{"compound": "Fe3Si2O8", "space_group": "P21/c", "system": "(101) surface, ending in O over O and SiO2, from the bulk band edges", "method": "r2SCAN+U", "electron affinity (EA) [eV]": 5.2}
{"compound": "(10-1)-oriented Bi3AsS6 surface", "space_group": "P2_1/m", "system": "outermost layer S, subsurface Bi, from the bulk band edges", "method": "HSE", "electron affinity (EA) [eV]": 4.8}
{"compound": "strontium selenogallate (SrGa2Se4)", "space_group": "Cccm", "system": "(010)-oriented surface, outermost layer a half layer of Sr, subsurface Se, from the bulk band edges", "method": "HSE", "electron affinity (EA) [eV]": 1.9}
{"compound": "(01-12)-oriented rhombohedral boron carbide surface", "system": "outermost layer B, subsurface 2 B, from the bulk band edges", "method": "HSE", "electron affinity (EA) [eV]": 3.4}
{"compound": "Cu5Sc5O13", "space_group": "P1", "system": "(100) surface, ending in O over Sc, from the bulk band edges", "method": "r²SCAN", "electron affinity (EA) [eV]": 6.1}
{"compound": "BaYAgSe3", "space_group": "Cmcm", "system": "(130) surface, ending in Ag over BaSe, from the bulk band edges", "method": "HSE", "electron affinity (EA) [eV]": 2.5}
{"compound": "InNbF6", "space_group": "Fm-3m", "system": "(110) surface, ending in 2 F over InNbF2, from the bulk band edges", "method": "HSE", "electron affinity (EA) [eV]": 3.9}
{"compound": "(210)-oriented Sr6HfO8 surface", "space_group": "Fm-3m", "system": "outermost layer O, subsurface 2 Sr (out of Sr4O2) and O, from the bulk band edges", "method": "r²SCAN", "electron affinity (EA) [eV]": 0.0}
{"compound": "(110)-oriented Ag2Ga2Te3S surface", "space_group": "C2", "system": "outermost layer Ag, subsurface Te, from the bulk band edges", "method": "HSE", "electron affinity (EA) [eV]": 3.9}
{"compound": "(001)-oriented MgV2O5 surface", "space_group": "Cmcm", "system": "outermost layer O, subsurface V, from the bulk band edges", "method": "HSE", "electron affinity (EA) [eV]": 2.6}
{"compound": "(10-1)-oriented ordered Hf0.75Zr0.25O2 surface", "space_group": "P1", "system": "outermost layer 2 O, subsurface O and Zr, from the bulk band edges", "method": "HSE", "electron affinity (EA) [eV]": 1.2}
{"compound": "(001)-oriented monoclinic aluminum niobate surface", "space_group": "C2/m", "system": "outermost layer O, subsurface AlO, from the bulk band edges", "method": "HSE", "electron affinity (EA) [eV]": 3.3}
{"compound": "calcium peroxide (CaO2)", "space_group": "Pna2_1", "system": "(100)-oriented surface, outermost layer O, subsurface Ca, from the bulk band edges", "method": "r²SCAN", "electron affinity (EA) [eV]": 0.3}
{"compound": "(10-11)-oriented ordered MgSe0.5S0.5 surface", "space_group": "R-3m", "system": "outermost layer a half layer of Se, subsurface Mg, from the bulk band edges", "method": "HSE", "electron affinity (EA) [eV]": 3.3}
{"compound": "(110)-oriented TaNiGa surface", "space_group": "F-43m", "system": "outermost layer TaNiGa, subsurface TaNiGa, from the bulk band edges", "method": "HSE", "electron affinity (EA) [eV]": 4.3}
{"compound": "(110)-oriented Pb9O4Br10 surface", "space_group": "P4/n", "system": "outermost layer a half layer of PbBr, subsurface Br, from the bulk band edges", "method": "HSE", "electron affinity (EA) [eV]": 3.4}